DFT results

DFT (PBEsol) predicts that the band of the Ge-H stretch of GeH bonded to Ge and two Si (one mode per cell) at the reacting site after the step AsH3(g) → AsH2* + H* (at two bonded surface atoms (bare Ge and bare Ge)) on otherwise H-passivated (110) surface of Si (1.3 nm² cell) (remark: not checked against measurements; the product may have lower forms) has an infrared intensity (per cell, field normal to the surface) of 8.8 km/mol.
DD-PBE0 on HSE06 geometries gives a substitutional vanadium impurity at the B site in zinc-blende boron nitride (charge 0, spin 1, about Td symmetry, nucleus: N with 3 B at 1.52 Å and 1 V at 1.83 Å, 1.83 Å from the atom with the most spin, mean of 4 alike) an isotropic ¹⁴N hyperfine coupling a of -3.55 MHz, an axial ¹⁴N hyperfine coupling b (A∥ = a + 2b) of -0.30 MHz, a quadrupole coupling eQVzz/h of ¹⁴N of -2.21 MHz and a net spin on the atom (in its Voronoi cell) of 0.017 electrons.
r2SCAN meta-GGA gives a substitutional La impurity at the Zr site adjacent to an O vacancy defect in zircon (ZrSiO4) (in its lowest form at each charge) (remark: not checked against measurements) a relaxation volume (charge -1, Fermi level at the valence band top) of 12.1 Å³, a relaxation volume (charge -1, Fermi level at the conduction band bottom) of 7.7 Å³, a slope of the formation energy with tensile biaxial strain in the (001) plane (charge -1, Fermi level at the valence band top) of -203 meV/%, a slope of the formation energy with tensile strain under uniaxial stress along [100] (charge -1, Fermi level at the valence band top, minimum over orientations) of -125 meV/% and a slope of the formation energy with tensile strain under uniaxial stress along [100] (charge -1, Fermi level at the valence band top, maximum over orientations) of -69 meV/%.
HSE06 on r2SCAN geometries predicts that an O atom (bonded to 4 In; 2.61 Å from the defect) at an O vacancy with one H 2.3 Å away (charge -1; as H on metal; the missing O was bonded to 3 In and 1 Ga; the metals nearest to the vacant site are Ga at 1.8 Å, In at 2.1 Å, In at 2.3 Å, In at 2.7 Å and Zn at 3.0 Å) in amorphous In-Ga-Zn oxide (In:Ga:Zn = 3:1:2) (remark: such values missed their lab check; a learned potential made the glass; the structure isn't a minimum in HSE06; it may ionize in a larger cell; metals trap two of the electrons, and in HSE06 such forms are almost never as stable as charge +1) has a quadrupole coupling C_Q of ¹⁷O of 1.39 MHz.
r2SCAN+rVV10 predicts that a gain peak (mostly the rock of CH3 bonded to C) in the infrared difference spectrum (after less before, reacting groups only, field normal to the surface, 20 cm-1 line width) of the step ZnEt2 → ZnEt* + Et* on bare Ru(0001) (1.0 nm² cell) (remark: such values missed their lab check in r2SCAN+rVV10; the product may have lower forms) has a harmonic wavenumber of 1144 cm-1.
LAK on r2SCAN geometries gives an O atom (bonded to 3 Ga; 2.71 Å from the defect) at an O vacancy holding one H (charge +1; as H on metal; the missing O was bonded to 2 Ga and 1 Zn; nearest metals Zn at 1.9 Å, Ga at 2.0 Å, Ga at 2.5 Å, Ga at 3.1 Å and Ga at 3.2 Å) in amorphous GaZnO_x (Ga/Zn = 2/1) (remark: such values missed their lab check; a learned potential made the glass) a quadrupole coupling C_Q of ¹⁷O of 5.26 MHz.
r2SCAN meta-GGA gives a Ga atom (bonded to 4 O; 3.07 Å from the defect) at an O vacancy holding one H (charge +1; as H on metal; the missing O was bonded to 3 Ga; nearest metals Ga at 1.6 Å, Ga at 2.0 Å, Ga at 3.0 Å, Ga at 3.1 Å and Zn at 3.3 Å) in amorphous GaZnO_x (Ga/Zn = 5/1) (remark: such values missed their lab check; a learned potential made the glass; includes a lasting rearrangement of the glass) a quadrupole coupling C_Q of ⁷¹Ga of -26.0 MHz and a field-gradient asymmetry η of 0.32.
r2SCAN-D4/SMD//B3LYP-D4 predicts that Si–O bond cleavage in Si(OSiH3)2F-OSiH3 (a cluster model of SiO2) by H3PO4 together with H3O⁺ in aqueous solution (3 further explicit waters, etchant at 1 mol/L, its parts already together, associative path) (remark: this method missed its lab check) has a Gibbs energy barrier at 25 °C (largest rise from the reactants or any minimum reached first) of 70.4 kJ/mol and a log10 of the Eyring rate per bond in s⁻¹ (25 °C, 1 mol/L of preassociated etchant) of 0.5.
r2SCAN meta-GGA gives a suspended 0.42 nm diameter [100]-oriented nanowire of Nb3Al (triniobium aluminide) in Pm-3n, no. 223 (4 atoms per repeat, as AlNb3, in a competing spin state with moments of up to 0.18 μB that sum to 0.05 μB) a relative energy per 4-atom cell (above its nonmagnetic state) of -0.001 eV.
harmonic transition-state theory on rev-vdW-DF2 predicts that the reaction Co(acac)3* → Co(acac)2* + acac* on Co/Si-terminated CoSi(100) precovered with 5.1 Cl per nm² (1.56 nm² cell, acac: acetylacetonate) (remark: this method missed its lab check on clean surfaces' barriers; only an estimate, as no saddle converged; may be too fast, as any rise to the separated fragments isn't counted) has a log10 of the forward rate constant in s⁻¹ (200 °C) of -3.9, a log10 of the forward rate constant in s⁻¹ (300 °C) of -1.5, a log10 of the forward rate constant in s⁻¹ (400 °C) of 0.2 and a log10 of the reaction probability per collision from the gas (300 °C, if the layer doesn't block it) of -14.9.
r2SCAN meta-GGA predicts that an excess carbon atom in a-Ti35Al15N50 (in one cell, at the most stable site, with nearby atoms Ti 2.04, Al 2.07, Ti 2.13, Ti 2.14, Ti 2.24, Ti 2.25 Å away) (remark: a most stable site has a host atom moved to another place, and a lower one may have been missed; a learned potential made the glass) has a vibrational frequency of C in the fixed host (lowest of three modes) of 457 cm⁻¹, a vibrational frequency of C in the fixed host (middle of three modes) of 536 cm⁻¹ and a vibrational frequency of C in the fixed host (highest of three modes) of 659 cm⁻¹.
optB88-vdW//rev-vdW-DF2 gives Si3H8* → SiH3SiH2* + SiH3* on tetragonal WSi2(112) (Si-terminated) with 12.9 O/nm² preadsorbed (1.24 nm² cell) (remark: the same calculation in rev-vdW-DF2 missed its lab check on clean surfaces' barriers; the surface itself rearranges; it may split as it lands; the layer rearranges into a higher form than its reference, and a lower one may exist; may include a further rebuilding of the surface; a lower path may have been missed; no saddle, and the path may rise further) an energy of the proposed path's top above the adsorbed reactant of 3.30 eV.